Calculated properties

Q: What does revTPSS give for Mg4S2SeTe (P-4m2)?
A: The cell volume per atom is 26.3 Å³/atom.